First-principles data

AlCoCuHf (F$\bar{4}$3m, No. 216); r²SCAN; E$_f$: -0.4 eV per atom
Ti4Ir5Cu (P4/mmm); r²SCAN; E$_f$: -0.8 eV per atom
Ti3Rh4Au (P4/mmm); r²SCAN; E$_f$: -0.7 eV per atom
Cu$_2$Se$_4$Tl$_2$Zr (C2/m, No. 12); r²SCAN; E$_f$: -0.8 eV per atom
Cu$_{12}$Ge$_3$Si (P4/mmm, No. 123); r²SCAN; E$_f$: 0.0 eV per atom
In$_2$Ti$_2$Zn (Cmmm, No. 65); r²SCAN; E$_f$: -0.2 eV per atom
AgCaMg$_3$ (Cmmm, No. 65); r²SCAN; E$_f$: -0.2 eV per atom
MnP$_2$Rh (Pmc2$_1$, No. 26); r²SCAN; E$_f$: -0.6 eV per atom
AlGaHgS$_4$ (I$\bar{4}$, No. 82); r²SCAN; E$_f$: -0.8 eV per atom
Y5Sc (Amm2); r²SCAN; E$_f$: 0.0 eV per atom
MnRh$_3$Sn$_4$Sr$_2$ (P$\bar{4}$m2, No. 115); r²SCAN; E$_f$: -0.6 eV per atom
Si$_2$SnSr$_2$ (Cmmm, No. 65); r²SCAN; E$_f$: -0.5 eV per atom
Ni$_2$Sc$_3$Zn$_4$ (C2/m, No. 12); r²SCAN; E$_f$: -0.4 eV per atom
Na2MgCrF7 (Imma); r²SCAN+U; E$_f$: -3.3 eV per atom
Ra3PuSe7 (Imm2); r²SCAN+rVV10; E$_f$: -1.7 eV per atom
Cr$_2$MnRh$_6$ (C2/m, No. 12); r²SCAN; E$_f$: -0.2 eV per atom